Simulation summary

crystal; space group; case; functional; remark; result; expt.
Sn2S2SeTe; P3m1; -; LDA; -; enthalpy of formation -0.3 eV per atom; -
GeO8PbSiSn; Imm2; -; PBEsol; without LO-TO splitting; highest phonon wavenumber at q = 0 (without LO–TO splitting) 769 cm-1; -
BiNa; P4/mmm; -; LDA+SOC; doubtful: it includes the strain energy of another functional's geometry; enthalpy of formation -0.3 eV per atom; formation enthalpy = -15.6 kcal/mol (298 K)
FeNi; Pm-3m; -; MEAM (force field); -; E − E(P-6m2) 21.01 meV/atom; -
PbAl2ZrO6; P4/mmm; -; MACE-MPA-0 (machine-learned potential); -; "elastic stiffness constant C44 125.1 GPa; VRH Poisson's ratio 0.233; longitudinal sound velocity v_l (polycrystalline) 6.725 km/s; shear sound speed (polycrystalline) 3.969 km/s; elastic-constant Debye temperature T_D 596.9 K"; -
half-Heusler CoNbSb; -; -; PET-OMAD-S (machine-learned potential); -; volume 17 Å3/atom; -
Li2Zn; P6/mmm; -; PET-OMat-S (machine-learned potential); -; "elastic stiffness constant C44 12.00 GPa; VRH Poisson's ratio 0.246; longitudinal sound velocity v_l (polycrystalline) 4.212 km/s; shear sound speed (polycrystalline) 2.445 km/s; elastic-constant Debye temperature T_D 325.7 K"; -
GeHfO8Ti2; Pmm2; in the HfZrTi2O8 lattice; PBE; -; computed band-gap energy 1.2 eV; -
As2In3Sb; P1; +2.25% equibiaxial strain in (010); r2SCAN; -; "maximum distance from In to its first-shell neighbors 2.864 angstrom; strain along the (010) plane normal -1.387 %"; -
C5Hf8; R-3m; in the Ti8C5 lattice; WC; -; computed band-gap energy 0.0 eV; -
BaP2Rh2; I4/mmm; -; PBE; -; ρλ figure of merit for c-axis transport 17.00 10⁻¹⁶ Ω m²; -
S4SnTi; I-4; uniaxial [001] strain of +1.5%; r2SCAN; -; volume 27 Å3/atom; -
spinel GeNi2O4; -; +1.5% biaxial (001) strain at constant perpendicular cell length; mBJ; -; total magnetic moment per atom 0.6 μB/atom; -
S3Se3Sn2Ti; P3m1; -; PET-OMat-S+D3(BJ) (machine-learned potential); without LO-TO splitting; highest phonon wavenumber at q = 0 (without LO–TO splitting) 335 cm-1; -
BaGeO3; P212121; -; r2SCAN; -; computed band-gap energy 4.3 eV; -
Au2BiAlO4; P-3m1; -; MACE-MPA-0 (machine-learned potential); -; incompressibility 113 GPa; -
ordered Si1.5Ge1.5N4; Pm; +1% equibiaxial strain in (001); PBE; -; volume 12 Å3/atom; -
Pb3SiC2; P3m1; -; LDA; -; volume 20 Å3/atom; -
C6Nb3Ta2Ti; Pm; uniaxial [010] strain of -2.4%; r2SCAN; -; volume 11 Å3/atom; -
O7TaY3; Cmme; -; PBE; doubtful: it includes the strain energy of another functional's geometry; enthalpy of formation -3.2 eV per atom; -
CoFePd2; Cm; -; PBE; -; average distance from the Fe site to its 12 nearest neighbors 2.680 angstrom; -
V2W3; C2/m; -; PBEsol; -; volume 15 Å3/atom; -
BaO2SSn; P4/mmm; -; PBE+D3; -; volume 19 Å3/atom; -
S5SeW3; Cm; +3% equibiaxial strain in (001); PBE+D3(BJ); -; "cell parameter a 5.667 angstrom; b lattice parameter 9.816 angstrom; lattice constant c 6.315 angstrom; mass density 7.830 g/cm^3; ⟨d_NN⟩ 2.441 angstrom; shortest S–neighbor distance in the first coordination shell 2.425 angstrom"; -